Computed values

We ran r²SCAN on a sheet of In3GaSe4 (remark: doubtful) and found that its ionization energy is 6.18 eV.
We ran rev-vdW-DF2 on a (11-20)-oriented GeSiCSn surface [P3m1] (slab thickness = 7.5 Å) and found that its ionization energy is 4.43 eV.
We ran r²SCAN on a (110)-oriented chalcopyrite MgSiP2 surface (slab thickness = 8.1 Å) and found that its ionization energy is 5.54 eV.
We ran TPSS on an isolated sheet of Bi2Te2Se and found that its ionization energy is 5.55 eV.
When a (110)-oriented SrCaPCl surface [P4/mmm] (slab thickness = 12.1 Å) is calculated with revPBE+D3(BJ), the ionization energy is 3.28 eV.
When a (010)-oriented NbVO5 surface [Cm] (slab thickness = 9.2 Å) is calculated with r2SCAN+rVV10, the ionization energy is 6.99 eV.
We ran GGA-PBEsol on a (10-10)-oriented alpha-quartz SiO2 surface (slab thickness = 10.0 Å) and found that its ionization energy is 7.97 eV. Experimentally, SiO2 (amorphous) has an ionisation energy of 9.4 eV.
We ran HSE06@PBE on an isolated sheet of In2Ga2Se3Te [Pm] (1-layer slab) (remark: doubtful) and found that its ionization energy is 5.68 eV.
When an isolated sheet of MoSeTe [P63mc] (layer count 3) is calculated with HSEsol (remark: doubtful), the ionization energy is 5.92 eV.
When a sheet of 1T-SnSe2 [P-3m1] (3 layers) is calculated with r2SCAN+rVV10, the ionization energy is 6.24 eV.
When a (010)-oriented GeSi2N4 surface [P21/m] (slab thickness = 4.4 Å) is calculated with GGA-PBE, the ionization energy is 5.94 eV.
We ran PBE0@PBE on a sheet of 1T-HfS2 [P-3m1] (2 layers) and found that its ionization energy is 7.21 eV.
When an isolated sheet of Cd2HgCl6 is calculated with GGA-PBEsol, the ionization energy is 7.75 eV.
When an isolated sheet of AlB2N3 is calculated with r²SCAN, the ionization energy is 5.65 eV.
When a (001)-oriented BaAg2TiSe4 surface [I222] (slab thickness = 8.4 Å) is calculated with GGA-PBEsol, the ionization energy is 5.46 eV.
We ran r²SCAN on a (10-10)-oriented AlN surface (slab thickness = 5.4 Å) and found that its ionization energy is 5.91 eV. As measured, AlN (P63mc) has an ionisation energy of 9.5 eV (air-exposed epitaxial film, unchanged after sputter and anneal, synchrotron ARUPS).